Simulation summary

* In2AlAs2Sb [P3m1], under -1.6% of biaxial strain in the (0001) plane (on the ordered crystal's own axes): DFT (PBEsol) lattice constant a 4.240 Å, cell parameter along the c axis 10.70 Å
* GeO6Sr2Ti [Fm-3m, no. 225]: DFT (PBEsol) lattice constant a 7.688 Å